Computed values

Task: estimate the HSE06 ΔSCF result for an O atom (bonded to 3 Si at 1.76 to 1.86 Å; 2.6 Å from the defect's centre; 1.6 Å into the Si from the interface) at interstitial H (charge +1; 0.5 Å into the amorphous SiO2 from the interface) in a stack of (001)Si/SiO2 structure at 1.5% equibiaxial compressive strain (remark: atoms' shifts narrowly missed their lab check; one small model of the interface; includes a wider rearrangement of the stack; includes this model's interface dipole).
Answer: core-level O 1s binding-energy shift (relative to the mean line inside the amorphous SiO2 without the defect) 0.61 eV

Q: What does r²SCAN ΔSCF give for an O atom (neighbours Ga at 1.81 Å (which has 4 O), In at 2.06 Å (5 O), In at 2.14 Å (5 O); 2.72 Å from the defect) at interstitial H (charge -1; as H on metal; nearest metals In at 1.8 Å, In at 2.0 Å, Ga at 3.0 Å, Ga at 3.0 Å and In at 3.1 Å) in amorphous InGaZnO4 (remark: not checked against measurements; a learned potential made the glass; usually not the lowest form at this charge; includes a lasting rearrangement of the glass; without the cell's charged background, about 0.2 eV higher per unit of positive charge)?
A: The core-level O 1s binding-energy shift (relative to its element's mean in the defect-free film) is -0.38 eV.

Task: estimate the PBEsol ΔSCF on r²SCAN+rVV10 geometries result for an O atom (in C2H6InO3; bonded to C and O) of the adsorbed product of the step O-InMe2* + O3 → O-InMe(CH2-OOOH)* (earlier: InMe3 binds at O-H and loses Me as CH4) on α-cristobalite SiO2(101) slab with single (Q3) silanols at a coverage of 4.9 nm⁻² (at a coverage of 0.61/nm²) (remark: not checked against measurements; the product may have lower forms).
Answer: core-level O 1s binding-energy shift (relative to O bonded to O in gaseous O3) -2.56 eV

Q: What does r²SCAN ΔSCF give for an O atom (neighbours Ga at 1.83 Å (which has 4 O), Ga at 1.85 Å (4 O), Ga at 2.12 Å (5 O); 3.38 Å from the defect) at an O vacancy holding one H (charge -1; as H on metal; the missing O was bonded to 3 Ga; nearest metals Ga at 1.8 Å, Ga at 1.9 Å, Ga at 2.4 Å, Ga at 3.3 Å and Ga at 3.6 Å) in amorphous Ga2O3 (remark: not checked against measurements; a learned potential made the glass; metals trap two of the electrons, and in HSE06 such forms are almost never as stable as charge +1; without the cell's charged background, about 0.2 eV higher per unit of positive charge)?
A: The core-level O 1s binding-energy shift (relative to its element's mean in the defect-free film) is 0.28 eV.